Crystal, Space group, Theory, Remark, Energy relative to the composition-weighted average of Sc₄Co and Sc₄Ir in their I4/m forms [meV atom⁻¹]
triclinic Sc₈CoIr intermetallic, P1̄, BLYP, doubtful: it includes the strain energy of another functional's geometry, -1.777